Within rev-vdW-DF2, K2ZnCdSTe2 (space group Cm) (remark: doubtful: it includes the strain energy of another functional's geometry) is found to have an energy of mixing from K2Cd2STe2 and K2Zn2STe2 in the C2/m structure of 6.364 meV/atom.